Computed values

dissociation of adsorbed MoO<sub>2</sub>Cl<sub>2</sub> into adsorbed MoO<sub>2</sub>Cl and Cl on Si-precovered Mo(321) (5.4 Si atoms per nm²), simulation cell of 1.11 nm² in the surface plane; harmonic transition-state theory on r²SCAN+rVV10//rev-vdW-DF2 (remark: the same calculation in rev-vdW-DF2 missed its lab check on clean surfaces' barriers; the barrier may be too high, as the path starts above the reactants' lowest state; may be too fast, as any rise to the separated fragments isn't counted); log10 of the probability of reaction per surface impingement from the gas at 300 °C 0.0